Compound & System & Method & Average Bader charge of 2 Ga atoms 3.4 Å from the defect center [e] & Bader charge on a single Ga atom at 3.5 Å from the defect centre [e] & Average Bader charge of 3 Ga atoms 4.0 Å from the defect center [e] \\
\hline
wurtzite GaN & H-Si pair (H$_{i}$–Si$_{Ga}$), defect charge of 0 & r²SCAN & 1.62 & 1.61 & 1.61 \\